At the PBEsol+SOC level, LaAgZn2 (space group F-43m) shows a volume per atom of 20.3 Å^3/atom. According to PBEsol, BaZnSn (space group #194) has a formation energy of -0.54 eV/atom. At the r2SCAN level, Mg2ZnCdSe4 (space group #8) (+3% biaxial strain parallel to (010)) shows a frequency of the lowest Γ-point optical mode (negative values denote imaginary frequencies) of 47.38 1/cm, an average electronic part of the relative permittivity of 5.242 and a static refractive index n(0) averaged over directions of 2.289. At the r2SCAN level, FrKF2 (space group #166) (-2.4% biaxial strain parallel to (0001)) shows a static k value of 7.5.